Computed values

When tetragonal TaRuPb₂O₆ (P4/mmm) (under 10 GPa) is calculated with HSEsol, the largest spin moment on one atom is 0.766 μB.
When tetragonal indium monotelluride (I4/mcm) (under uniaxial strain of +1.6% in the [001] direction) is calculated with GGA-PBEsol, the energy relative to the unstrained cell is 1.281 meV/atom and the uniaxial stress, positive in tension is 0.815 GPa.
We ran r2SCAN+rVV10 on orthorhombic Zn₃Cu₄ (Immm) (under 7.5 GPa) and found that its volume is 11.6 Å³ per atom.
When cubic Zn₇Pt (Fm3̄m) is calculated with r²SCAN, the lattice constant a is 7.655 Å, the density is 9.666 g/cm³, the mean distance to the nearest neighbour is 2.706 Å, the shortest distance from Pt to its first shell of neighbours is 2.706 Å and the longest distance from Pt to its first shell of neighbours is 2.706 Å.
We ran HSE06+D3 on C2H10BN (P21/c) and found that its calculated band gap is 7.75 eV.
When rhombohedral In₃B₂P₅ (R3̄m) is calculated with r²SCAN, the density is 4.391 g/cm³, the mean distance to the nearest neighbour is 2.418 Å, the lattice constant a is 3.321 Å, the lattice constant c is 61.87 Å and the mean distance from the B site to its 6 nearest neighbours is 2.620 Å.
In the lab, unstrained In2O3 (corundum (α), R-3c) shows an optical gap of 3.7 eV. We ran r²SCAN on rh-indium(III) oxide (under uniaxial strain of -1.5% in the [11̄00] direction) and found that its calculated band gap is 1.79 eV.
We ran r²SCAN on Ta2RuPt (Cmmm) and found that its density is 17.03 g/cm³, its mean distance to the nearest neighbour is 2.729 Å, its lattice constant a is 7.566 Å, its lattice constant b is 8.128 Å, its lattice constant c is 4.173 Å and its mean distance from the Ta site to its 12 nearest neighbours is 2.842 Å.
We ran GGA-PBEsol on Rb2CuAuCl2Br4 (I4/mmm) (remark: without LO-TO splitting) and found that its highest zone-center phonon frequency is 375 cm⁻¹.
We ran EAM (force field) on monoclinic Pt₃Co₃Fe (Cm) and found that its volume is 12.5 Å³ per atom.
When AlGaTe2 (Cm) (+3% biaxial strain in the (001) plane) is calculated with TM, the hole mass (harmonic mean over directions) is 0.300 m_e.
We ran PET-MAD-S 1.6 (machine-learned potential) on cubic TlWCl₆ (F4̄3m) and found that its volume is 29.1 Å³ per atom.
When hexagonal radium oxide (RaO) (P6₃/mmc) is calculated with r²SCAN, the volume is 22.7 Å³ per atom.
When hexagonal AlFe₆Ge (P6̄m2) (spin-paired calculation) is calculated with LDA (VWN) (remark: doubtful: it includes the strain energy of another functional's geometry), the energy relative to the ferromagnetic start is 102.2 meV per Fe atom.
When orthorhombic LuGe₃ (Cmcm) is calculated with GAM (remark: doubtful: it relaxed to a cell whose proportions differ from the given one's by over 8%), the calculated band gap is 0.00 eV.
We ran MACE-MPA-0 (machine-learned potential) on orthorhombic NiCoHfSi₂ (Cccm) ((001) biaxial strain, ε = +2.4%) and found that its energy relative to the unstrained cell is 15.27 meV/atom and its mean in-plane stress, positive in tension is 7.274 GPa.